bare (111) face of platinum, reaction Hacac → acac* + H* (by O-H scission; Hacac = acetylacetone (enol)), lateral cell area: 1.07 nm² by RPBE//r2SCAN+rVV10 (remark: not checked against measurements; its electronic state is in doubt) -> E(adsorbed products) − E(separated reactants) 0.81 eV
In-Ga-Zn oxide (amorphous, 2:1:1 metal atomic ratio), In atom (bonded to 5 O; 3.63 Å from the defect) at interstitial H (charge -1; as a hydroxyl; nearest metals Zn at 2.5 Å, Zn at 2.6 Å, Ga at 2.7 Å, In at 2.8 Å and Ga at 3.0 Å) by r2SCAN (remark: such values missed their lab check, which had only other elements; a learned potential made the glass; the structure isn't a minimum in HSE06; metals trap two of the electrons, and in HSE06 such forms are almost never as stable as charge +1; includes a lasting rearrangement of the glass; the sign means little, as η is near 1) -> nuclear quadrupole interaction constant C_Q(¹¹⁵In) 170 MHz, η_Q 0.96
gas-phase electron-impact dissociative ionization e + SnF2(NH2)2 → SnF(NH2)2⁺ + F + 2e by B2GP-PLYP-D3(BJ)//ωB97X-D3(BJ) (remark: not checked against measurements) -> thermodynamic threshold (T = 0 K) 12.40 eV
gaseous AsFBr, name: bromofluoroarsenic by B2GP-PLYP-D3(BJ)//ωB97X-D3(BJ) (remark: not checked against measurements; a ground state's spin is unsure) -> adiabatic electron affinity 1.50 eV, vertical electron detachment energy of the anion 1.63 eV
α-cristobalite SiO2(101) surface with a single-silanol density of 4.9 nm⁻², inhibitor layer of (dimethylamino)trimethylsilane (bound by SiMe3(NMe2) + H* → SiC3H9* + C2H7N), lateral cell area: 1.63 nm² by HSE06-D3(BJ)//r2SCAN+rVV10 (remark: r2SCAN+rVV10 missed its lab check on layers' densities and losses) -> ΔE_rxn per added molecule, 0 → 0.6 nm⁻² -1.10 eV, ΔE_rxn per added molecule, 0.6 → 1.2 nm⁻² -1.09 eV, ΔE_rxn per added molecule, 1.2 → 1.8 nm⁻² -1.02 eV, ΔE_rxn per added molecule, 1.8 → 2.5 nm⁻² -1.03 eV, ΔE_rxn per added molecule, 2.5 → 3.1 nm⁻² -0.30 eV
PF on Si-terminated CoSi2(111) by optB88-vdW//rev-vdW-DF2 (remark: the same calculation in rev-vdW-DF2 missed its lab check) -> energy of formation from HF(g), PH3(g) and H2(g) -1.02 eV
gaseous B(OEt)⁻, doublet, in loosely held pieces, anion of: ethoxoboron by ωB97X-D3(BJ) -> zero-point energy E_ZP 1.749 eV
rutile TiO2 with 1 Ge for Ti in 8 formula units, stress-free, space group C2/m, the ideal rutile cell's axes a ≤ b, single domain at 0 K and fixed strain by PBEsol (remark: the same calculation in r2SCAN+rVV10 missed its lab check; undoped rutile TiO2 comes out much too soft) -> average static permittivity ⟨ε_s⟩ 161, ε_s along a 141, total (electronic + ionic) dielectric constant along b 141, ε_c(0) 203
wurtzite GaN (P63mc, No. 186), Au substituting for Ga, net spin moment: 2 μB for charge 0, 1 μB for charge -1 by HISS + one-dimensional multiphonon theory with HSE06 coupling (remark: from an extrapolated curve; other routes probably dominate; such values missed their lab check badly, and real capture can be far faster) -> direct multiphonon hole capture cross-section at 300 K, charge state -1 1.1e-21 cm²
elementary step SiICH3* + * → SiCH3* + I* on tetragonal WSi2(112) with Si termination by harmonic transition-state theory on RPBE//rev-vdW-DF2 (remark: the saddle is mainly another motion than the bond's breaking) -> 200 °C forward rate constant, log10(k/s⁻¹) 10.9, 300 °C forward rate constant, log10(k/s⁻¹) 11.1, 400 °C forward rate constant, log10(k/s⁻¹) 11.3, log10 of the reverse rate constant in s⁻¹ at 300 °C, per site at unit coverages 7.2
surface reaction CH3OH* → CH2OH* + H* on the Si-terminated IrSi(011) surface (axes b < a < c) by harmonic transition-state theory on r2SCAN+rVV10//rev-vdW-DF2 (remark: the same calculation in rev-vdW-DF2 missed its lab check on barriers) -> 200 °C forward rate constant, log10(k/s⁻¹) -3.2, 300 °C forward rate constant, log10(k/s⁻¹) -0.5, 400 °C forward rate constant, log10(k/s⁻¹) 1.3, log10 of the reverse rate constant in s⁻¹ at 300 °C, per site at unit coverages 0.1, log10 of the reaction probability per gas-surface collision at 300 °C -7.0
CoCl2(10-14), reaction Co* + 2 Cl* + 2 H2(g) → Co vacancy + CoH2(g) + 2 HCl(g) at a top Co atom (originally bonded to 5 Cl), 1.49 nm² cell by r2SCAN+rVV10 (remark: this method missed its lab check on which materials etch) -> ΔE_rxn per atom removed (overall reaction) 6.22 eV
rock salt GaN with Zn on 12.5% of the cation sites and Ti on 12.5% of the cation sites, stress-free, one quasi-random Ga36Zn6Ti6N48 cell by PBEsol (remark: not checked against measurements) -> a-axis lattice parameter 4.239 angstrom
wurtzite AlN with 8.33% of the anions replaced by P, σ = 0, Al48P4N44 supercell by r2SCAN+rVV10 -> longitudinal wave velocity along the c axis at constant electric displacement 10.96 km/s
an N vacancy near the interface of SiO2 on Si3N4, 5.8 Å into the amorphous Si3N4 from interface 1, at a site bonded to 3 Si by HSE06 (remark: one site in one model; this method missed its lab check) -> isotropic 29Si hyperfine parameter at the most spin-polarized atom in charge state -2 -915.1 MHz
amorphous InGaZnO4 (cooled at 270 K/ps), Zn atom (bonded to 3 O and 1 H; to 3 O without the defect; 1.89 Å from the defect) at an O vacancy holding two H (charge 0; as two H on metals; the missing O was bonded to 2 In and 1 Ga; nearest metals Ga at 1.8 Å, In at 2.3 Å, Zn at 2.8 Å, In at 2.9 Å and Zn at 3.5 Å) by r2SCAN (remark: not checked against measurements; a learned potential made the glass; includes a lasting rearrangement of the glass; with the core hole its sign may differ) -> ΔE_B(Zn 1s, initial state) with respect to the pristine-film Zn average 0.36 eV, initial-state contribution to the Zn 1s binding energy shift, referenced to the same atom with no defect present -0.33 eV